Calculated properties

elementary step *CH₃NH₂ → *CH₂NH₂ + *H over Sc/Si-terminated ScSi(010) (lattice parameters ordered c < a < b) / optB88-vdW//rev-vdW-DF2 (remark: the same calculation in rev-vdW-DF2 missed its lab check) / saddle-point energy with respect to the gaseous reactant: 0.00 eV
CH₃C(C)C(CH₂)O* → CH₃C(C)C(CH)O* + H* on Ru(0001) / optB88-vdW//rev-vdW-DF2 (remark: the same calculation in rev-vdW-DF2 missed its lab check) / activation energy from the adsorbed reactant: 0.86 eV
GaF3(01-12) at its sixfold site, ligand transfer F* + AlCl(CH3)2 → Cl* + AlF(CH3)2, which hands Cl to a top Ga atom (originally bonded to 6 F), 2.01 nm² cell / ωB97M-V//r2SCAN+rVV10 (remark: not checked against measurements) / adsorption energy before reaction (negative if bound): -2.47 eV / reaction energy at infinite separation of both reactants and products: -0.48 eV / energy of the adsorbed product state with respect to the separated reactants: -3.04 eV / desorption energy of the gaseous reaction product: 2.57 eV
reaction Rh(Me-amd)(CO)2(g) + 13/2 H2O2(g) → Rh(s) + 4 CO2(g) + 2 HCN(g) + 3 H2(g) + 7 H2O(g), Me-amd: N,N'-dimethylacetamidinate / CCSD(T) with measured sublimation enthalpies / reaction enthalpy at 298 K: -19.65 eV
the C11b MoSi2(110) / CsCl-type IrAl(110) junction, listed from the bottom up, matched at 8:11 surface cells, strained by up to 2%, each crystal's close-packed rows turned from the last one's by 13° / LAK + Landauer transport (remark: the same calculation in r2SCAN missed its lab check on sharp joins of pure metals; an idealized interface; sensitive to the cell, as the crystal has few channels) / area-normalized resistance: 26.9 fΩ m² / average interface reflection coefficient for electrons coming from the MoSi₂ below: 70.4 % / averaged electron reflection probability from the overlying IrAl side: 89.8 % / areal Landauer conductance: 0.02979 ×10¹⁵ S/m²
N₂H₄* → 2 NH₂* on N/Ti-terminated TiN(100) / rev-vdW-DF2 (remark: not checked against measurements) / surface reaction energy ΔE, each adsorbate in its own cell: -1.46 eV
transition state of the gas-phase oxidative addition Ir(acac)(CO)2 + Si2H6 → Ir(SiH3)2(acac)(CO)2, singlet path; acac: acetylacetonate / ωB97X-D3(BJ) / absolute value of the imaginary frequency: 235 1/cm / Σq_Hirshfeld (atoms of reactant 1): 0.15 e
free pair of neutral antimony and lutetium atoms, lowest electronic state found, relative to the separated-atom limit / scalar-relativistic MP2 (remark: not checked against measurements) / potential energy of interaction with the atoms 1.1 Å apart: 179.4 eV / potential energy of interaction with the atoms 1.2 Å apart: 118.9 eV / potential energy of interaction with the atoms 1.3 Å apart: 78.75 eV / potential energy of interaction with the atoms 1.4 Å apart: 51.81 eV / potential energy of interaction with the atoms 1.5 Å apart: 33.98 eV / potential energy of interaction with the atoms 1.6 Å apart: 22.14 eV
monoclinic Al₇BN₈ (Cm), point defect Sb_{B}, atomically ordered alloy / r2SCAN meta-GGA / net atomic charge of Sb from Bader analysis, defect charge state +2: 2.41 e / net atomic charge of Sb from Bader analysis, defect charge state +1: 1.91 e / net atomic charge of Sb from Bader analysis, defect charge state 0: 1.52 e / net atomic charge of Sb from Bader analysis, defect charge state -2: 0.35 e
W (Im-3m), Ar on W's site / LAK + defect scattering theory (remark: spin-orbit coupling would change it) / residual resistivity per atomic percent in the dilute limit: 16.6 μΩ cm per at.%
wurtzite AlN with Zn on 8.33% of the cation sites and Si on 8.33% of the cation sites, (0001) film at 0% biaxial strain, one quasi-random Al40Zn4Si4N48 cell, single domain / DFT-LDA (remark: not checked against measurements) / elastic stiffness coefficient c11 (Voigt notation): 387 GPa / elastic stiffness coefficient c12 (Voigt notation): 143 GPa / elastic stiffness coefficient c13 (Voigt notation): 113 GPa / elastic stiffness coefficient c33 (Voigt notation): 369 GPa / elastic stiffness coefficient c44 (Voigt notation): 110 GPa
a-Ta₂O₅ with an OH site density of 4.7 sites/nm², reaction OH* + BuSH → SBu* + H2O (BuSH = butanethiol), surface cell area 1.27 nm², p = 10 Pa / transition-state theory on r2SCAN+rVV10 (remark: this method missed its lab check on sticking probabilities; a lower path may exist; one patch of a glass that a learned potential made; the slab has a lower form) / Arrhenius activation energy at 250 °C, relative to the adsorbed state: 1.01 eV / base-10 logarithm of the Arrhenius A factor for reaction from the adsorbed precursor state in s⁻¹ at 250 °C: 12.3 / log10 of the forward rate constant from the adsorbed state (s⁻¹) at 250 °C: 2.5 / log10 of the reverse rate constant in s⁻¹ at 250 °C: 7.2 / log10 of the reaction probability at 250 °C: -4.7